Calculated properties

bare Ru(0001) versus amorphous Si<sub>3</sub>N<sub>4</sub> with surface densities of 4.3 nm⁻² NH<sub>2</sub> and 4.3 nm⁻² NH, initial uptake of bis(ethylcyclopentadienyl)ruthenium after the inhibitor 1,3-dimethylimidazol-2-ylidene (100 Pa; a layer with a one-molecule gap in each cell wherever it stays), p<sub>precursor</sub> = 10 Pa; transition-state theory on rev-vdW-DF2//r2SCAN+rVV10 (no better than guessing on published processes) (remark: this method missed its lab check on sticking probabilities; first steps on ideal surfaces, not a film's selectivity; one patch of a glass that a learned potential made; the slab has a lower form; this approach missed its lab check on selectivity; uptake on Ru(0001) is rough; uptake on Si3N4 is rough); log10 of the uptake rate ratio of Ru(0001) to Si<sub>3</sub>N<sub>4</sub> at 150 °C: 17.2; log10 of the uptake rate ratio of Ru(0001) to Si<sub>3</sub>N<sub>4</sub> at 250 °C: 13.9; log10 of the uptake rate ratio of Ru(0001) to Si<sub>3</sub>N<sub>4</sub> at 350 °C: 11.6